Al3Y2GaN6 (space group P-6m2, #187)
functional: MACE-MPA-0 (machine-learned potential)
VRH shear modulus G: 54.70 GPa
polycrystalline Young's modulus (Hill): 143.2 GPa
elastic stiffness c11: 172.2 GPa
elastic stiffness c12: 114.1 GPa
elastic stiffness c13: 89.83 GPa
elastic stiffness c33: 190.5 GPa

NaRhF6 (space group R-3, #148), under biaxial strain of -1.6% in the (0001) plane
functional: r2SCAN
V/N: 13.8 A^3/atom